Calculated properties

We ran HISS+SOC on AgInCl4 (space group I-4) (at 3 GPa) and found that its V/N is 25.8 Å^3/atom. We ran DFT (r2SCAN) on BaCaHgF6 (space group Imm2) and found that its V/N is 15.7 Å^3/atom. We ran DFT (PBEsol) on PdCu₄As (space group F-43m, #216) and found that its V/N is 13.0 Å^3/atom. When ScZrRuPt (space group F-43m) (+2% biaxial strain in the (001) plane) is calculated with BLYP, the V/N is 18.6 Å^3/atom. When Mg₃Y₆Cu₂Ni (space group Cmmm, #65) (-0.5% biaxial strain in the (010) plane) is calculated with DFT (r2SCAN), the V/N is 24.0 Å^3/atom. We ran hybrid DFT (HSE06) on CuGeF₆ (space group P-1, #2) (-0.5% biaxial strain in the (001) plane) and found that its V/N is 12.5 Å^3/atom. When AgHg₂AlTe₄ (space group I-42m, #121) (at 6 GPa) is calculated with hybrid DFT (HSE06), the V/N is 29.7 Å^3/atom. When In₃GaAlN₅ (space group R3m, #160) is calculated with hybrid DFT (HSE06), the V/N is 13.6 Å^3/atom.